First-principles data

| formula | functional | remark | result |
|---|---|---|---|
| Ge hopping along Si³⁺-C(for Si³⁺)-O in amorphous SiO2 with an oxygen vacancy (entry 6: Si-Si 2.32 Å, Si-O-Si 155°) at -1.0% strain | PET-MAD (a learned potential) | - | final-state energy relative to the initial state of the hop -2.80 eV; hopping barrier 0 eV |
| sample 23 of silicon contacted by amorphous Ti$_{0.50}$Si$_{0.50}$ with the Si atom at site 3 of plane 2 (adjacent to 2 Ti and 3 Si) replaced by Sn | r2SCAN (VASP, relaxed) | - | segregation energy ΔE$_{seg}$ vs. bulk -0.212 eV; shift in the Schottky barrier for electrons -0.0737 eV; V$_{doped}$ − V$_{undoped}$ 8.09 Å³ |
| O/Zr(0001) (1 L O$_{2}$ at 450 K) | kinetic Monte Carlo on BEEF-vdW (Quantum ESPRESSO) | - | oxygen coverage 0.22 ML |
| amorphous Ti$_{0.50}$(Si,Ge)0.50 contact to Si$_{0.5}$Ge$_{0.5}$ with As replacing Ge in the film (wide sample 3, site 17, neighbouring atoms 5 Ti, 1 Ge and 3 Si) | PET-MAD (a learned potential, unrelaxed) | - | segregation energy ΔE$_{seg}$ vs. bulk -0.651 eV |
| B hopping along Si²⁺-O-Si⁴⁺ at a Si(001)/SiO2 interface, model B (across 21: Si-O-Si 150°) | r2SCAN (VASP, relaxed) | - | final-state energy relative to the initial state of the hop 0.269 eV; hopping barrier 0.269 eV |
| Si diffusion at the SiO$_{2}$/Si(001) interface via the O–Si⁴⁺–O path (model A, hop around site 1, ∠Si–O–Si = 118° and 132°) | HSE06 | - | defect formation energy relative to the atom in c-Si 4.81 eV; final-state energy relative to the initial state of the hop -0.912 eV; hopping barrier 0.849 eV |
| Rh Σ13(320) GB with interstitial S at site 1 and substitutional S at the small-volume site | PET-MAD (a learned potential) | - | segregation energy per defect -1.70 eV; grain boundary excess energy -0.664 J/m²; excess volume V$_{ex}$ 1.07 angstrom |
| Σ13(320) grain boundary in Cu with C in hole 2 and C for its roomy atom and S for its tight atom, in a 2-fold cell | r2SCAN (our DFT code, on a learned potential's structure) | - | RA product 0.8915 fΩ m² |
| S-doped Ru (11-21) GB (substitutional, loose + tight sites) | r2SCAN (our DFT code, on a learned potential's structure) | - | RA product 0.9958 fΩ m² |
| O$_{2}$ on the oxygen-precovered (0001) surface of osmium (3/4 monolayer O) | the mean of r2SCAN and BEEF-vdW | - | E$_{a}$ for O$_{2}$ dissociation 0.52 eV; dissociative adsorption energy of O$_{2}$ -2.37 eV |
| Cl-doped Rh Σ19(331) grain boundary (large-volume substitutional site) | PET-MAD (a learned potential) | - | segregation energy per defect -2.00 eV; excess volume V$_{ex}$ 1.21 angstrom |
| P hop at the Si(001)-SiO$_{2}$ interface with roughness (across 19, path Si1+ → O → Si2+, Si-O-Si = 146 deg) | PET-MAD (a learned potential) | - | final-state energy relative to the initial state of the hop 0.607 eV; hopping barrier 0.629 eV |
| As for Si in plane 5 (site 1, with 4 Si as neighbours) at a contact of amorphous Ti0.50Si0.50 on Si, wide sample 1 | a tunnelling model on r2SCAN (VASP, unrelaxed) | - | log₁₀ of contact resistivity ρ$_{c}$ in Ω-cm² -9.51 |
| a Σ17(410) grain boundary in Cu with S for its tight atom | LDA (CP2K, unrelaxed, minimal basis) | - | RA product 0.6187 fΩ m² |
| substitutional S on Si site 3 (2 Ge and 2 Si neighbours) in plane 4 of the a-Ti$_{0.50}$(Si,Ge)0.50/Si$_{0.5}$Ge$_{0.5}$ contact (wide sample 3) | HSE06+SOC | - | segregation energy ΔE$_{seg}$ vs. bulk -1.39 eV; shift in the Schottky barrier for electrons -0.367 eV |
| Σ = 5 (310) grain boundary in pure copper | r2SCAN (CP2K, on a learned potential's structure) | - | RA product 0.1478 fΩ m² |
| Ga hopping along O-Si⁴⁺-O at a Si(001)/SiO2 interface, model A (around 30: Si-O-Si 161° and 154°) | r2SCAN (VASP, on a learned potential's structure) | - | final-state energy relative to the initial state of the hop 0.286 eV; hopping barrier 0.286 eV |
| GeHF insertion into H$_{3}$Si-NH$_{2}$ | OrbMol (a learned potential, on PBE0 structures) | - | well depth of the reactant complex 81.82 kJ mol⁻¹; insertion barrier ΔE‡ 32.70 kJ mol⁻¹; overall reaction energy -92.09 kJ mol⁻¹ |
| Cu Σ11(113) grain boundary with C at interstitial site 2 | PET-MAD (a learned potential) | - | segregation energy per defect 0.343 eV; grain boundary excess energy 0.862 J/m²; excess volume V$_{ex}$ 0.693 angstrom |
| O-covered Pt–Rh–Pt(111) surface under a strain of -4.5% | PET-MAD (a learned potential) | - | E$_{ads}$(O) at 1/4 ML -1.68 eV; E$_{ads}$(O) from 1/4 to 1/2 ML -0.883 eV; oxygen adsorption energy for the coverage step from 1/2 to 1 ML 0.482 eV; ω$_{⊥}$ of adsorbed O at θ = 1/4 ML 486 cm⁻¹ |
| K hopping along Si³⁺-O-Si⁴⁺ at a Si(111)/SiO2 interface, model A (across 8: Si-O-Si 133°) at -2.4% strain | HSE06 | - | defect formation energy relative to the atom in c-Si -4.06 eV; hopping barrier 0.0866 eV |
| O hopping along Si²⁺-Si³⁺-O at a Si(001)/SiO2 interface, model B (entry 15: Si-Si 2.32 Å, Si-O-Si 138°) | PET-MAD (a learned potential) | - | final-state energy relative to the initial state of the hop 6.92 eV; hopping barrier 7.26 eV |
| oxygen on Ru(0001) at +7% strain | r2SCAN (our DFT code, free layers: 2, k points: 12, layers: 4) | - | E$_{ads}$(O) at 1/4 ML -3.34 eV; ω$_{⊥}$ of adsorbed O at θ = 1/4 ML 423 cm⁻¹ |
| B hopping along O-Si⁴⁺-NH(for O) at a thick rough Si(001)/SiO2 interface, model C (around 24: Si-O-Si 136° and 125°) at -2.0% strain with charge +1 | PET-MAD (a learned potential) | - | final-state energy relative to the initial state of the hop -0.601 eV; hopping barrier 2.03 eV |
| substitutional Ga on Si site 1 (2 Ge and 2 Si neighbors) in layer 1 of the a-Ti$_{0.50}$(Si,Ge)0.50/Si$_{0.5}$Ge$_{0.5}$ interface (sample 13) | HSE06+SOC | - | segregation energy ΔE$_{seg}$ vs. bulk -0.432 eV; shift in the Schottky barrier for electrons 0.110 eV |
| substitutional S on Si site 5 (8 Ti and 1 Si neighbors) in the film of the amorphous Ti$_{0.50}$Si$_{0.50}$/Si contact (sample 3) | r2SCAN (VASP, relaxed) | - | segregation energy ΔE$_{seg}$ vs. bulk -2.99 eV; shift in the Schottky barrier for electrons 0.148 eV; V$_{doped}$ − V$_{undoped}$ 1.75 Å³ |
| 2-fold supercell of the Σ5(310) GB in W containing H at interstitial position 1 | LDA (SIESTA, on a learned potential's structure, single-ζ) | - | RA product 0.9953 fΩ m² |
| B hopping along Sn(for Si⁰)-Ge(for Si³⁺)-O at a Si(110)/SiO2 interface, model A (entry 1: Si-Si 2.33 Å, Si-O-Si 125°) | HSE06 | the structure didn't stay intact | final-state energy relative to the initial state of the hop -1.66 eV; hopping barrier 0.875 eV |
| a-Ti$_{0.50}$(Si,Ge)0.50/Si$_{0.5}$Ge$_{0.5}$ interface model 3 with B_Ge in plane 4 (site 3, first shell of 3 Ge and 1 Si) | HSE06+SOC | - | segregation energy ΔE$_{seg}$ vs. bulk -0.487 eV; shift in the Schottky barrier for electrons 0.707 eV |
| Cu Σ9(114) GB with interstitial O at site 1 | LDA (SIESTA, unrelaxed, basis: double-ζ polarised, mesh ang: 28, transmission mesh ang: 130) | - | RA product 0.4847 fΩ m² |
| a Σ3 twist (110) grain boundary in Mo with C in hole 2 | PET-MAD (a learned potential) | - | segregation energy per defect -1.16 eV; grain boundary excess energy -0.23 J/m²; excess volume V$_{ex}$ 0.261 angstrom |
| Mo Σ5(310) GB + P_i (site 1) + Cl_Mo (loose site) | r2SCAN | - | segregation energy per defect -1.96 eV; grain boundary excess energy -2.16 J/m²; excess volume V$_{ex}$ 1.90 angstrom; RA product 1.309 fΩ m² |